First-principles data

## one H2 molecule on free-standing graphene with a divacancy whose 4 rim atoms are replaced by N
RPBE-D3(0) on r²SCAN+rVV10 geometries results
remark: r2SCAN+rVV10 missed its lab check on the few such cases measured; the molecule can also react with the sheet
E(physisorbed system) − E(clean surface) − E(free adsorbate): -0.116 eV

## AlCl3 on mono-H-terminated Si(100)-(2×1), both dimer atoms carrying one H each, coverage 0.85 per nm², intact
ωB97M-V//r²SCAN+rVV10 results
remark: not checked against measurements
E_ads (vs. ½ Al2Cl6): -0.12 eV

## AlMe2Cl adsorbed on GaN(0001), with H on three in four of the top Ga atoms, coverage 0.95 per nm², intact
ωB97M-V//r²SCAN+rVV10 results
remark: not checked against measurements; the slab has an unscreened polarization field; a bond of the surface opens
adsorption energy referenced to ½ [Me2AlCl]2: -1.22 eV

## InP(001)-2×2:H, reaction As2(g) → As2* (adsorption of a growth species), one H on each dimer, 1.39 nm² cell
r²SCAN+rVV10 results
remark: not checked against measurements
energy of the adsorbed system relative to the separated surface and adsorbate: -0.95 eV

## atomic P adsorbate on the Ir(111) slab, 1.7 P atoms/nm², most stable site
BEEF-vdW on rescaled rev-vdW-DF2 geometries results
remark: the same calculation in rev-vdW-DF2 missed its lab check on pure metals
Ead of P with μ_P = E(PH3) − (3/2) E(H2) (gas-phase molecules, negative if exothermic): -2.18 eV

## AlMe2Cl adsorbed on α-quartz SiO2(10-10) with 7.6 vicinal silanols per nm², coverage 0.76 per nm², intact
rev-vdW-DF2//r²SCAN+rVV10 results
remark: the same calculation in r2SCAN+rVV10 missed its lab check
adsorption energy referenced to ½ [Me2AlCl]2: -0.59 eV

## CO2/porous h-BN (one molecule, free-standing monolayer, one six-atom ring removed, one H on each of the 6 pore-edge atoms)
HSE06-D3(BJ) on r²SCAN+rVV10 geometries results
remark: r2SCAN+rVV10 missed its lab check on the few such cases measured; the molecule can also react with the sheet
E(physisorbed system) − E(clean surface) − E(free adsorbate): -0.146 eV

## AlMe2Cl adsorbed on bare Ge(111), with adatoms and rest atoms (2×2), coverage 0.60 per nm², intact
RPBE-D3//r²SCAN+rVV10 results
remark: the same calculation in r2SCAN+rVV10 missed its lab check
adsorption energy referenced to ½ [Me2AlCl]2: -0.34 eV

## clean Si(001)-(2×1) with its surface layer replaced by Ge, reaction GaCl(g) → GaCl* (adsorption of a growth species), 2.36 nm² cell
rev-vdW-DF2//r²SCAN+rVV10 results
remark: not checked against measurements
energy of the adsorbed system relative to the separated surface and adsorbate: -1.10 eV

## atomic B on the Ru/Si-terminated CsCl-type RuSi(110) surface, 1.4 B atoms/nm², most stable site
RPBE on rescaled rev-vdW-DF2 geometries results
remark: the same calculation in rev-vdW-DF2 missed its lab check on pure metals
Ead of B with μ_B = E(BH3) − (3/2) E(H2) (gas-phase molecules, negative if exothermic): 0.14 eV

## AlMe3 adsorbed on hydroxylated MgO(111), with 13.1 bridging OH per nm², coverage 1.09 per nm², intact
HSE06-D3//r²SCAN+rVV10 results
remark: not checked against measurements
E(adsorbate/surface) − E(surface) − ½E(Al2Me6): -1.35 eV

## AlMe2Cl adsorbed on 4H-SiC(0001), with one H on each top Si atom, coverage 1.02 per nm², intact
RPBE-D3//r²SCAN+rVV10 results
remark: not checked against measurements
adsorption energy referenced to ½ [Me2AlCl]2: 0.18 eV

## AlCl3 adsorbed on the clean Ru(10-10) surface, coverage 1.09 per nm², intact
r²SCAN+rVV10 results
remark: this method missed its lab check
E_ads (vs. ½ Al2Cl6): -2.93 eV

## atomic H on the Si-terminated C54-TiSi2(111) surface, axes a < b < c, 1.5 H atoms/nm², most stable site
BEEF-vdW on rescaled rev-vdW-DF2 geometries results
remark: the same calculation in rev-vdW-DF2 missed its lab check on pure metals; the clean surface is partly reconstructed
reaction energy for 1/2 H2(g) → H(ads) (negative means exothermic): -0.15 eV

## one Ar atom on free-standing pristine graphene
r²SCAN+rVV10 results
remark: r2SCAN+rVV10 missed its lab check on the few such cases measured
E(physisorbed system) − E(clean surface) − E(free adsorbate): -0.102 eV

## AlMe3 adsorbed on bare monoclinic HfO2(-111), coverage 0.76 per nm², intact
RPBE-D3//r²SCAN+rVV10 results
remark: not checked against measurements
E(adsorbate/surface) − E(surface) − ½E(Al2Me6): -1.46 eV